At the PET-MAD-S 1.6 (machine-learned potential) level, Hf3Ti5Si8 (Pm, monoclinic) shows a lowest optical-branch frequency at the BZ center (negative for an imaginary mode) of 106.9 1/cm.
At the EAM (force field) level, Co3NiCu (R3m) shows a lowest optical-branch frequency at the BZ center (negative for an imaginary mode) of 75.31 1/cm.
At the r2SCAN level, silicon dioxide (Imma, orthorhombic) (-0.8% biaxial strain parallel to (100)) shows a lowest optical-branch frequency at the BZ center (negative for an imaginary mode) of -80.53 1/cm.
According to RPBE, TiIr2Al (P4/mmm, tetragonal) has a lowest optical-branch frequency at the BZ center (negative for an imaginary mode) of 88.38 1/cm.
According to r2SCAN, cubic LAO (Pm-3m, cubic) has a lowest optical-branch frequency at the BZ center (negative for an imaginary mode) of 156.6 1/cm.
According to PET-MAD-S 1.6+D3(BJ) (machine-learned potential), beta-gallium(II) sulfide (+1.5% biaxial strain parallel to (0001)) has a lowest optical-branch frequency at the BZ center (negative for an imaginary mode) of 24.77 1/cm.
According to PBEsol, a sheet of GeBi2Te4 (+2% biaxial strain in its plane) has a lowest optical-branch frequency at the BZ center (negative for an imaginary mode) of 30.70 1/cm.
At the r2SCAN level, Al4P2AsSb (Pmm2, orthorhombic) (-3% biaxial strain parallel to (010)) shows a lowest optical-branch frequency at the BZ center (negative for an imaginary mode) of 74.36 1/cm.